First-principles data

[PBE+U] cubic SrTiO₃, +1.6% strain applied along the [111] axis: lowest ω_opt(Γ) (< 0 if imaginary) = 90.14 cm^-1
[PET-OMat-S (machine-learned potential)] Ga-I: lowest ω_opt(Γ) (< 0 if imaginary) = 63.19 cm^-1
[DFT-LDA] alpha-Ti in No. 194: lowest ω_opt(Γ) (< 0 if imaginary) = 113.3 cm^-1
[MACE-MPA-0 (machine-learned potential)] KInP2O7 in C2: lowest ω_opt(Γ) (< 0 if imaginary) = 33.55 cm^-1
[PET-OMAD-S (machine-learned potential)] Ta₃Nb₅N₈ in No. 6: lowest ω_opt(Γ) (< 0 if imaginary) = 148.5 cm^-1
[PET-OMat-S (machine-learned potential)] Ta4VN5 in P-6m2: lowest ω_opt(Γ) (< 0 if imaginary) = 74.42 cm^-1
[DFT (PBE)] CsKNiF₆ in No. 216 (remark: doubtful): lowest ω_opt(Γ) (< 0 if imaginary) = 45.23 cm^-1
[MS2] MoS₂, 2D sheet: lowest ω_opt(Γ) (< 0 if imaginary) = 287.0 cm^-1
[PET-OMat-S (machine-learned potential)] BiSbS₃, 2D sheet: lowest ω_opt(Γ) (< 0 if imaginary) = 41.79 cm^-1
[PET-OMat-S (machine-learned potential)] BaS in P63/mmc, +0.8% uniaxial strain along [1-100]: lowest ω_opt(Γ) (< 0 if imaginary) = 43.53 cm^-1
[SevenNet-0+D3(BJ) (machine-learned potential)] W₂S₃Se in No. 164, ε_biax = +1.2% in the (0001) plane: lowest ω_opt(Γ) (< 0 if imaginary) = 14.61 cm^-1
[SevenNet-0 (machine-learned potential)] MgAlCH in No. 123, -1.5% strain applied along the [110] axis (remark: doubtful: it relaxed to a cell whose proportions differ from the given one's by over 8%): lowest ω_opt(Γ) (< 0 if imaginary) = 178.6 cm^-1
[DFT (r2SCAN)] NiSb₂ in No. 58, ε_biax = -0.8% in the (010) plane: lowest ω_opt(Γ) (< 0 if imaginary) = 90.33 cm^-1
[DFT (PBEsol)] Tl₃ClBr₂ in No. 187: lowest ω_opt(Γ) (< 0 if imaginary) = 26.06 cm^-1
[DFT (PBE)] Y₂O₂Te in No. 139: lowest ω_opt(Γ) (< 0 if imaginary) = 61.98 cm^-1, average ε_∞ = 7.208, long-wavelength refractive index n_∞ averaged over polarisation directions = 2.685, birefringence (n_e − n_o) = -0.402
[SevenNet-0 (machine-learned potential)] TaTi3C4 in Pm-3m: lowest ω_opt(Γ) (< 0 if imaginary) = 144.7 cm^-1
[DFT-LDA] Hg₂AsCl in No. 160: lowest ω_opt(Γ) (< 0 if imaginary) = 13.08 cm^-1
[MACE-MPA-0 (machine-learned potential)] Pt₅Co₄Pd in No. 83: lowest ω_opt(Γ) (< 0 if imaginary) = 18.06 cm^-1
[DFT (r2SCAN)] ScYAl₂O₆ in No. 44: lowest ω_opt(Γ) (< 0 if imaginary) = -70.61 cm^-1, average ε_∞ = 4.048, long-wavelength refractive index n_∞ averaged over polarisation directions = 2.012
[Tersoff (force field)] SiGe in No. 166: lowest ω_opt(Γ) (< 0 if imaginary) = 125.5 cm^-1
[PBE+D3(BJ)] BiAsSeTe₂ in No. 160: lowest ω_opt(Γ) (< 0 if imaginary) = 47.13 cm^-1
[DFT (PBEsol)] In₃AlGa₂P₆ in No. 157: lowest ω_opt(Γ) (< 0 if imaginary) = 62.62 cm^-1
[PET-OMat-S (machine-learned potential)] MoWO₆ in No. 123: lowest ω_opt(Γ) (< 0 if imaginary) = -314.8 cm^-1
[DFT (PBEsol)] TiNbMo2 in P2/m: lowest ω_opt(Γ) (< 0 if imaginary) = 167.9 cm^-1
[DFT (PBE)] CaZrO₃ in No. 156: lowest ω_opt(Γ) (< 0 if imaginary) = 158.5 cm^-1, average ε_∞ = 4.581, long-wavelength refractive index n_∞ averaged over polarisation directions = 2.140, birefringence (n_e − n_o) = -0.073 [lab value: CaZrO3 (orthorhombic perovskite, Pnma): refractive index 2.06 (at 589 nm, greatest principal value)]
[LAK] ScInN₂ in No. 123: lowest ω_opt(Γ) (< 0 if imaginary) = 133.9 cm^-1
[DFT (PBEsol)] Na₂HCl in No. 166: lowest ω_opt(Γ) (< 0 if imaginary) = 130.9 cm^-1
[PET-OMat-S (machine-learned potential)] Pd₂Au₃Bi₂Si₃ in No. 10 (remark: doubtful: it relaxed to a cell whose proportions differ from the given one's by over 8%): lowest ω_opt(Γ) (< 0 if imaginary) = -81.24 cm^-1
[MACE-MPA-0 (machine-learned potential)] MnVP₂ in No. 164: lowest ω_opt(Γ) (< 0 if imaginary) = 228.1 cm^-1
[MACE-MPA-0 (machine-learned potential)] WMoIr2O8 in Pmmm (remark: doubtful: it relaxed to a cell whose proportions differ from the given one's by over 8%): lowest ω_opt(Γ) (< 0 if imaginary) = 67.65 cm^-1
[DFT (PBEsol)] MgZn₂Te₃ in No. 8, +1% strain applied along the [100] axis: lowest ω_opt(Γ) (< 0 if imaginary) = 37.05 cm^-1
[MACE-MPA-0+D3(BJ) (machine-learned potential)] BaTiO₂S in No. 123: lowest ω_opt(Γ) (< 0 if imaginary) = -339.4 cm^-1